Simulation summary

Compound  Symmetry  Case  Functional  Remark  Result
CuAsS  P-3m1  biaxial ε_∥ = -2.4%, (10-10) plane  r²SCAN  -  lowest zone-center optical phonon frequency (negative if imaginary) 52.94 1/cm
Al2RuZr  F-43m  -  GGA-PBEsol  -  lowest zone-center optical phonon frequency (negative if imaginary) 161.1 1/cm; κ_l,avg (300 K) 6.404 W/m-K; average lattice thermal conductivity of the isotopically pure crystal at 300 K 6.486 W/m-K
AlGa4ScSb6  P3m1  -  GGA-PBEsol  -  lowest zone-center optical phonon frequency (negative if imaginary) 10.07 1/cm
Ga2CdZr  P4/mmm  P = 1.5 GPa  SG4  -  lowest zone-center optical phonon frequency (negative if imaginary) 116.9 1/cm
Li2CaTiO4  I-42m  -  PBEsol+D3(BJ)  -  lowest zone-center optical phonon frequency (negative if imaginary) 218.8 1/cm; ε_∞ (isotropic average) 3.894; static refractive index n(0) averaged over directions 1.973; birefringence (n_e − n_o) -0.003
ThNBr  P4/nmm  -1% biaxial strain in the (001) plane  GGA-PBEsol  doubtful: it relaxed to a cell whose proportions differ from the given one's by over 8%  lowest zone-center optical phonon frequency (negative if imaginary) 79.87 1/cm
TaSb4  C2/c  -  PET-OMat-S (machine-learned potential)  -  lowest zone-center optical phonon frequency (negative if imaginary) 44.81 1/cm
NiKF2Cl2  P4/mmm  -  r²SCAN  doubtful  lowest zone-center optical phonon frequency (negative if imaginary) 110.2 1/cm